Simulation summary

Formula  Symmetry  Case  Functional  Remark  Result
GeBiGaS4  #119  -  WC  -  cell volume per atom 21.8 Å³/atom
Ta2O5  #65  pressure: 7.5 GPa  PBEsol  without LO-TO splitting  highest phonon wavenumber at q = 0 (without LO–TO splitting) 908 cm⁻¹
In2Al4N3Sb3  #156  pressure: 4 GPa  rVV10+SOC  -  cell volume per atom 18.6 Å³/atom
TiIr3O8  Cmmm  +1% uniaxial strain along [001]  PBEsol  -  cell volume per atom 10.6 Å³/atom